First-principles data

formula & space group & functional & result \\
\hline
SrPd2SnP & P4/nmm, no. 129 & r²SCAN & electron occupation of the 3p subshell per phosphorus atom 3.9; phosphorus 3p band centre (filled states only, Fermi level at zero) -3.75 eV \\
Fr2NaScCl6 & Fm-3m & r²SCAN+rVV10 & electron occupation of the 3d subshell per scandium atom 1.5; electron occupation of the 3p subshell per chlorine atom 5.6; chlorine 3p band centre (filled states only, valence band top at zero) -1.10 eV \\
Sr3ZnGe2 & Pnma, no. 62 & r²SCAN & electron occupation of the 3d subshell per zinc atom 10; zinc 3d band centre (filled states only, Fermi level at zero) -7.56 eV; electron occupation of the 4s subshell per germanium atom 1.7; germanium 4s band centre (filled states only, Fermi level at zero) -7.95 eV; electron occupation of the 4p subshell per germanium atom 4.3; germanium 4p band centre (filled states only, Fermi level at zero) -1.51 eV \\
CH2O2·HF & Pnma, no. 62 & r²SCAN+rVV10 & electron occupation of the 2p subshell per fluorine atom 5.6; fluorine 2p band centre (filled states only, valence band top at zero) -2.36 eV \\
Ti4CP2N & P-3m1 & r²SCAN & electron occupation of the 3d subshell per titanium atom 2.8; titanium 3d band centre (filled states only, Fermi level at zero) -2.77 eV; electron occupation of the 2p subshell per carbon atom 3.4; carbon 2p band centre (filled states only, Fermi level at zero) -3.24 eV; electron occupation of the 3p subshell per phosphorus atom 3.8; phosphorus 3p band centre (filled states only, Fermi level at zero) -3.45 eV \\
ilmenite AgSbO3 & - & r²SCAN & electron occupation of the 2p subshell per oxygen atom 5.0; oxygen 2p band centre (filled states only, valence band top at zero) -3.57 eV \\
Co2As2O7 & P-1 & r²SCAN+U & electron occupation of the 2p subshell per oxygen atom 5.0; oxygen 2p band centre (filled states only, valence band top at zero) -3.67 eV \\
Ti2TaC3 & Pnma, no. 62 & r²SCAN & electron occupation of the 3d subshell per titanium atom 2.7; titanium 3d band centre (filled states only, Fermi level at zero) -3.69 eV; electron occupation of the 5d subshell per tantalum atom 3.7; electron occupation of the 2p subshell per carbon atom 3.4; carbon 2p band centre (filled states only, Fermi level at zero) -3.92 eV \\
Rh2Ge & Pnma, no. 62 & r²SCAN & electron occupation of the 4d subshell per rhodium atom 8.3; rhodium 4d band centre (filled states only, Fermi level at zero) -2.75 eV; electron occupation of the 4s subshell per germanium atom 1.3; germanium 4s band centre (filled states only, Fermi level at zero) -9.83 eV; electron occupation of the 4p subshell per germanium atom 2.6; germanium 4p band centre (filled states only, Fermi level at zero) -4.59 eV \\
AuSbS2 & R-3m, no. 166 & r²SCAN+rVV10 & electron occupation of the 5d subshell per gold atom 9.5; gold 5d band centre (filled states only, valence band top at zero) -3.36 eV; electron occupation of the 5s subshell per antimony atom 2.0; antimony 5s band centre (filled states only, valence band top at zero) -8.31 eV; electron occupation of the 5p subshell per antimony atom 2.2; electron occupation of the 3p subshell per sulfur atom 4.7 \\
Sc2Ir12P7 & P-6, no. 174 & r²SCAN & electron occupation of the 3d subshell per scandium atom 1.9; scandium 3d band centre (filled states only, Fermi level at zero) -3.06 eV; electron occupation of the 5d subshell per iridium atom 7.9; iridium 5d band centre (filled states only, Fermi level at zero) -3.88 eV; electron occupation of the 3p subshell per phosphorus atom 3.4; phosphorus 3p band centre (filled states only, Fermi level at zero) -6.49 eV \\
Ti5SnSi2 & I4/mcm, no. 140 & r²SCAN & electron occupation of the 3d subshell per titanium atom 3.0; titanium 3d band centre (filled states only, Fermi level at zero) -1.40 eV; electron occupation of the 5s subshell per tin atom 1.3; tin 5s band centre (filled states only, Fermi level at zero) -8.14 eV; electron occupation of the 5p subshell per tin atom 3.3; tin 5p band centre (filled states only, Fermi level at zero) -2.74 eV \\
YPd2Ge & Pnma & r²SCAN & electron occupation of the 4d subshell per yttrium atom 1.9; yttrium 4d band centre (filled states only, Fermi level at zero) -2.78 eV; electron occupation of the 4d subshell per palladium atom 9.3; palladium 4d band centre (filled states only, Fermi level at zero) -3.52 eV; electron occupation of the 4s subshell per germanium atom 1.3; germanium 4s band centre (filled states only, Fermi level at zero) -9.46 eV \\
HfCu4Al8 & I4/mmm, no. 139 & r²SCAN & electron occupation of the 5d subshell per hafnium atom 3.4; hafnium 5d band centre (filled states only, Fermi level at zero) -2.63 eV; electron occupation of the 3d subshell per copper atom 9.7; copper 3d band centre (filled states only, Fermi level at zero) -4.65 eV; electron occupation of the 3p subshell per aluminum atom 2.4; aluminum 3p band centre (filled states only, Fermi level at zero) -4.72 eV \\
Y2Ni7P4 & Pmn2_1, no. 31 & r²SCAN & electron occupation of the 4d subshell per yttrium atom 2.3; yttrium 4d band centre (filled states only, Fermi level at zero) -3.36 eV; electron occupation of the 3d subshell per nickel atom 8.9; nickel 3d band centre (filled states only, Fermi level at zero) -2.38 eV; electron occupation of the 3p subshell per phosphorus atom 3.9; phosphorus 3p band centre (filled states only, Fermi level at zero) -5.16 eV \\
SrLaCo2Si2 & P4mm & r²SCAN & electron occupation of the 3p subshell per silicon atom 3.1; silicon 3p band centre (filled states only, Fermi level at zero) -3.06 eV \\
C12H14Cl4N2Pt & P-1, no. 2 & r²SCAN+rVV10 & electron occupation of the 2p subshell per carbon atom 2.7; carbon 2p band centre (filled states only, valence band top at zero) -5.73 eV; electron occupation of the 3p subshell per chlorine atom 5.5; chlorine 3p band centre (filled states only, valence band top at zero) -2.62 eV \\
C12H11NO3S2 & P-1, no. 2 & r²SCAN+rVV10 & electron occupation of the 2p subshell per nitrogen atom 2.9; nitrogen 2p band centre (filled states only, valence band top at zero) -5.85 eV; electron occupation of the 3p subshell per sulfur atom 3.8; sulfur 3p band centre (filled states only, valence band top at zero) -2.79 eV \\
C6H6BrClKNO3S & P21/c & r²SCAN+rVV10 & electron occupation of the 4p subshell per bromine atom 4.9; bromine 4p band centre (filled states only, valence band top at zero) -2.22 eV; electron occupation of the 3p subshell per chlorine atom 5.1; chlorine 3p band centre (filled states only, valence band top at zero) -3.22 eV \\
MnRhTaO6 & P4_2nm, no. 102 & r²SCAN+U & electron occupation of the 2p subshell per oxygen atom 4.9; oxygen 2p band centre (filled states only, valence band top at zero) -4.18 eV \\
La8GaSn2 & C2/m, no. 12 & r²SCAN & electron occupation of the 5d subshell per lanthanum atom 2.2; lanthanum 5d band centre (filled states only, Fermi level at zero) -1.30 eV; electron occupation of the 4f subshell per lanthanum atom 0.1; lanthanum 4f band centre (filled states only, Fermi level at zero) -0.95 eV; electron occupation of the 4s subshell per gallium atom 1.1; gallium 4s band centre (filled states only, Fermi level at zero) -5.96 eV \\
Sr2H3Br & P-3m1 & r²SCAN & electron occupation of the 1s subshell per hydrogen atom 1.7; hydrogen 1s band centre (filled states only, valence band top at zero) -2.79 eV; electron occupation of the 4p subshell per bromine atom 5.7; bromine 4p band centre (filled states only, valence band top at zero) -4.52 eV \\
C5H6O7U & P21 & r²SCAN+rVV10 & electron occupation of the 2p subshell per carbon atom 2.5; carbon 2p band centre (filled states only, valence band top at zero) -4.42 eV; electron occupation of the 2p subshell per oxygen atom 4.5; oxygen 2p band centre (filled states only, valence band top at zero) -2.71 eV \\
BaCoSn3 & I4mm, no. 107 & r²SCAN & electron occupation of the 5p subshell per tin atom 2.9; tin 5p band centre (filled states only, Fermi level at zero) -2.62 eV \\
La12Al5Sn & Immm & r²SCAN & electron occupation of the 5s subshell per tin atom 1.4; tin 5s band centre (filled states only, Fermi level at zero) -7.05 eV; electron occupation of the 5p subshell per tin atom 3.1; tin 5p band centre (filled states only, Fermi level at zero) -1.73 eV \\
Ag6W3O8(TeO3)4 & C2/c, no. 15 & r²SCAN & electron occupation of the 4d subshell per silver atom 9.9; silver 4d band centre (filled states only, valence band top at zero) -1.56 eV; electron occupation of the 5d subshell per tungsten atom 3.1; tungsten 5d band centre (filled states only, valence band top at zero) -4.92 eV; electron occupation of the 5s subshell per tellurium atom 1.4; tellurium 5s band centre (filled states only, valence band top at zero) -8.65 eV \\
Sr4AsSe2Cl & I4/mmm & r²SCAN+rVV10 & electron occupation of the 4s subshell per arsenic atom 1.8; arsenic 4s band centre (filled states only, valence band top at zero) -8.81 eV; electron occupation of the 4p subshell per arsenic atom 5.0; arsenic 4p band centre (filled states only, valence band top at zero) -0.65 eV; electron occupation of the 4p subshell per selenium atom 5.4; selenium 4p band centre (filled states only, valence band top at zero) -2.36 eV \\
HfCu2Ga3 & Cmmm & r²SCAN & electron occupation of the 5d subshell per hafnium atom 3.4; hafnium 5d band centre (filled states only, Fermi level at zero) -2.52 eV; electron occupation of the 3d subshell per copper atom 9.7; copper 3d band centre (filled states only, Fermi level at zero) -3.35 eV; electron occupation of the 4s subshell per gallium atom 1.1; gallium 4s band centre (filled states only, Fermi level at zero) -6.85 eV \\
Y3ZnGe3 & C2/m, no. 12 & r²SCAN & electron occupation of the 4d subshell per yttrium atom 2.2; yttrium 4d band centre (filled states only, Fermi level at zero) -2.24 eV; electron occupation of the 3d subshell per zinc atom 9.9; zinc 3d band centre (filled states only, Fermi level at zero) -7.83 eV; electron occupation of the 4s subshell per germanium atom 1.4; germanium 4s band centre (filled states only, Fermi level at zero) -8.87 eV \\
Sn3(AsO4)F3 & R3 & r²SCAN & electron occupation of the 4p subshell per arsenic atom 1.2; arsenic 4p band centre (filled states only, valence band top at zero) -5.32 eV; electron occupation of the 2p subshell per oxygen atom 5.0; oxygen 2p band centre (filled states only, valence band top at zero) -3.16 eV; electron occupation of the 2p subshell per fluorine atom 5.6; fluorine 2p band centre (filled states only, valence band top at zero) -4.09 eV \\
RbAlBr4 & Pnma, no. 62 & r²SCAN+rVV10 & electron occupation of the 4p subshell per rubidium atom 6.0; rubidium 4p band centre (filled states only, valence band top at zero) -9.13 eV; electron occupation of the 3p subshell per aluminum atom 1.6; electron occupation of the 4p subshell per bromine atom 5.5; bromine 4p band centre (filled states only, valence band top at zero) -1.23 eV \\
Co2PdPtSi2 & P4mm, no. 99 & r²SCAN & electron occupation of the 3p subshell per silicon atom 2.9; silicon 3p band centre (filled states only, Fermi level at zero) -4.55 eV \\